Si dangling bond (backed by three C) with added SH near the interface of nitrided SiO2 on the polar faces of 4H-SiC, 0.7 Å into the 4H-SiC from interface 1, the Si face, (0001), of 4H-SiC against nitrided SiO2 / HISS (remark: one site in one model; the site was built around H, so may be tight; a lower structure may be missing; its depth differs with its charge; not checked against measurements) / binding energy of SH at the defect relative to a free SH radical (positive if bound), same charge 0 before and after: 3.23 eV / binding energy (positive if bound) relative to a free SH radical (Fermi level at the VBM of 4H-SiC): 1.42 eV / binding energy (positive if bound) relative to a free SH radical (Fermi level at mid-gap of 4H-SiC): 3.23 eV / binding energy (positive if bound) relative to a free SH radical (Fermi level at the CBM of 4H-SiC): 2.87 eV
Ga dangling bond (backed by three N) with added SH near the interface of Al2O3 on Al0.25Ga0.75N(0001), 0.8 Å into the Al0.25Ga0.75N from interface 1, the Ga face, (0001), of Al0.25Ga0.75N against Al2O3 / r²SCAN (remark: one site in one model; the site was built around H, so may be tight; a lower structure may be missing; its depth differs with its charge; not checked against measurements) / binding energy of SH at the defect relative to a free SH radical (positive if bound), same charge 0 before and after: 1.81 eV / energy released on binding a free SH radical, Fermi level at the middle of the Al0.25Ga0.75N band gap: 0.95 eV / SH removal energy to a free SH radical with E_F at the Al0.25Ga0.75N conduction-band minimum: 1.73 eV
As dangling bond (backed by one Al, one Ga and one In) with added SH near the interface of Al2O3 on As-terminated In0.5Ga0.5As(001), 0.8 Å into the In0.5Ga0.5As from interface 2, the lower As-terminated (001) face of In0.5Ga0.5As against Al2O3 / HSE (remark: one site in one model; the defect moves or rebonds away from this site; the site was built around H, so may be tight; a lower structure may be missing; the passivant also bonds to other atoms; includes a wider rearrangement of the stack; a nearby site is lower; a lower state of another sort isn't counted; not checked against measurements) / binding energy (positive if bound) relative to a free SH radical, Fermi level at the VBM of In0.5Ga0.5As: 1.37 eV / energy released on binding a free SH radical, Fermi level at the middle of the In0.5Ga0.5As band gap: 1.63 eV